compound & symmetry & theory & result \\
\hline
Ca8Ag2Au intermetallic & No. 12 & DFT-r2SCAN & field gradient Vzz (Ag) 4.33 ×10²¹ V/m²; field gradient's asymmetry (Ag) 0.35 \\
HfTi6Bi intermetallic & No. 38 & DFT-r2SCAN & field gradient Vzz (Hf) -15.2 ×10²¹ V/m²; field gradient's asymmetry (Hf) 0.11; quadrupole coupling size (Hf) 1238 MHz; highest NQR line (Hf) 265 MHz; field gradient Vzz (Bi) -9.39 ×10²¹ V/m²; field gradient's asymmetry (Bi) 0.19 \\
MgP4O6Cl10 & P-1 & r2SCAN+rVV10 & field gradient Vzz (Mg) -0.59 ×10²¹ V/m²; field gradient's asymmetry (Mg) 0.57; quadrupole coupling size (Mg) 2.82 MHz; highest NQR line (Mg) 0.800 MHz \\
Y6Pt13Al4 intermetallic & No. 229 & DFT-r2SCAN & field gradient Vzz (Y) 4.71 ×10²¹ V/m²; field gradient's asymmetry (Y) 0.00; field gradient Vzz (Al) 4.66 ×10²¹ V/m²; field gradient's asymmetry (Al) 0.00; quadrupole coupling size (Al) 16.5 MHz; highest NQR line (Al) 4.96 MHz \\
Mg11Ni4Ga9 intermetallic & No. 65 & DFT-r2SCAN & field gradient Vzz (Ni) -0.92 ×10²¹ V/m²; field gradient's asymmetry (Ni) 0.59; quadrupole coupling size (Ni) 3.58 MHz; highest NQR line (Ni) 1.89 MHz \\
LiCu3TiSe4 & P-43m & DFT-r2SCAN & field gradient Vzz (Se) -7.70 ×10²¹ V/m²; field gradient's asymmetry (Se) 0.00 \\
Mg4RuIrSn2 intermetallic & No. 187 & DFT-r2SCAN & field gradient Vzz (Ru) -3.07 ×10²¹ V/m²; field gradient's asymmetry (Ru) 0.00; quadrupole coupling size (Ru) 34.1 MHz; highest NQR line (Ru) 10.2 MHz \\
Ba3Pt2Ga2 intermetallic & No. 71 & DFT-r2SCAN & field gradient Vzz (Ga) 4.58 ×10²¹ V/m²; field gradient's asymmetry (Ga) 0.10; quadrupole coupling size (Ga) 18.9 MHz; highest NQR line (Ga) 9.49 MHz \\
tetragonal BaNi2P4 & - & DFT-r2SCAN & field gradient Vzz (Ba) -6.51 ×10²¹ V/m²; field gradient's asymmetry (Ba) 0.00; quadrupole coupling size (Ba) 37.1 MHz; highest NQR line (Ba) 18.6 MHz; field gradient Vzz (Ni) -0.09 ×10²¹ V/m²; field gradient's asymmetry (Ni) 0.00 \\
Fe3Pt4Cu2 intermetallic & No. 12 & DFT-r2SCAN & field gradient Vzz (Cu) 2.23 ×10²¹ V/m²; field gradient's asymmetry (Cu) 0.51; quadrupole coupling size (Cu) 11.8 MHz; highest NQR line (Cu) 6.17 MHz \\
Sr2Sn2Bi intermetallic & No. 127 & r2SCAN+rVV10 & field gradient Vzz (Sr) 4.34 ×10²¹ V/m²; field gradient's asymmetry (Sr) 0.75; quadrupole coupling size (Sr) 32.0 MHz; highest NQR line (Sr) 5.08 MHz; field gradient Vzz (Sn) -17.8 ×10²¹ V/m²; field gradient's asymmetry (Sn) 0.25 \\
C13H20O6S & P-1 & r2SCAN+rVV10 & field gradient Vzz (S) -2.83 ×10²¹ V/m²; field gradient's asymmetry (S) 0.74; quadrupole coupling size (S) 4.76 MHz; highest NQR line (S) 2.59 MHz \\
AgMnIO6 & No. 149 & DFT-r2SCAN & field gradient Vzz (Ag) -3.21 ×10²¹ V/m²; field gradient's asymmetry (Ag) 0.02; field gradient Vzz (Mn) 1.35 ×10²¹ V/m²; field gradient's asymmetry (Mn) 0.04; quadrupole coupling size (Mn) 10.8 MHz; highest NQR line (Mn) 3.23 MHz \\
Y5Ru2In intermetallic & No. 140 & DFT-r2SCAN & field gradient Vzz (Ru) -6.22 ×10²¹ V/m²; field gradient's asymmetry (Ru) 0.13; quadrupole coupling size (Ru) 69.2 MHz; highest NQR line (Ru) 20.7 MHz; field gradient Vzz (In) -0.83 ×10²¹ V/m²; field gradient's asymmetry (In) 0.00 \\
Ba2CdUO6 & Fm-3m & DFT-r2SCAN & field gradient Vzz (Ba) 0.00 ×10²¹ V/m²; field gradient Vzz (Cd) 0.00 ×10²¹ V/m²; field gradient Vzz (U) 0.00 ×10²¹ V/m²; field gradient Vzz (O) 1.98 ×10²¹ V/m²; field gradient's asymmetry (O) 0.00; quadrupole coupling size (O) 1.23 MHz \\
C15H10ClNO2 & No. 2 & r2SCAN+rVV10 & field gradient Vzz (N) -7.63 ×10²¹ V/m²; field gradient's asymmetry (N) 0.15; quadrupole coupling size (N) 3.77 MHz; highest NQR line (N) 2.97 MHz; field gradient Vzz (Cl) 34.1 ×10²¹ V/m²; field gradient's asymmetry (Cl) 0.19 \\